Computed values

[CH3][N]1[SiH]2[N]([CH3])[C]12[CH3] adsorbed on Ni(111)
functional: rev-vdW-DF2
remark: some starts fell apart, so it may be short-lived
C-C bond length within the adsorbate: 1.49 Å